Calculated properties

β-Si3N4(0001) with 6.0 NH2 and 6.0 NH per nm², band of the rock of CH3 bonded to Si (mixed with the antisymmetric Si-C stretch of CH3 bonded to Si; the 2nd highest in wavenumber of 3 such; 2 modes per cell) at the reacting site after the step N-H* + SiMe2(NMe2)2 → N-SiMe2(NMe2)* + HNMe2, 1.5 nm² cell / r²SCAN+rVV10 (remark: such values missed their lab check in r2SCAN+rVV10; the product may have lower forms) / minimum harmonic wavenumber among the band's modes 750 1/cm / highest harmonic frequency in the band 782 1/cm
a-SiO<sub>2</sub> (4.1 OH/nm²), band of the antisymmetric C-H stretch of CH3 bonded to C (2 modes per cell) at the reacting site after the step O-H* + Si(nPr)Cl3 → O-Si(nPr)Cl2* + HCl, simulation cell of 1.5 nm² / r²SCAN+rVV10 (remark: such values missed their lab check in r2SCAN+rVV10; one small patch, and a learned potential made the glass; the product may have lower forms) / minimum harmonic wavenumber among the band's modes 3095 1/cm / highest harmonic frequency in the band 3103 1/cm
Si(110) with each topmost Si atom capped by a single H, band of the antisymmetric deformation of CH3 bonded to Si (6 modes per cell) at the reacting site after the step Si-H* + SiMe3(NMe2) → Si-SiMe3* + HNMe2, simulation cell of 1.3 nm² / r²SCAN+rVV10 (remark: the product may have lower forms) / minimum harmonic wavenumber among the band's modes 1429 1/cm / highest harmonic frequency in the band 1454 1/cm
Ge(110) with adsorbed H covering the rest of the surface, band of the Ge-H stretch of GeH bonded to three Ge (2 modes per cell) at the reacting site before the step H2S(g) → SH* + H* (at two bonded surface atoms (bare Ge and bare Ge)), simulation cell of 1.4 nm² / r²SCAN+rVV10 / minimum harmonic wavenumber among the band's modes 2020 1/cm / highest harmonic frequency in the band 2042 1/cm